Calculated properties

With r2SCAN+SOC, we obtain for a (110)-oriented surface of AuCu2 in I4/mmm (6.5 Å thick film) a work function of 4.9 eV.
With LDA, we obtain for a (10-10)-oriented surface of Sc3FeIn3Ge2 in P-62m (18.3 Å thick film) a work function of 3.8 eV.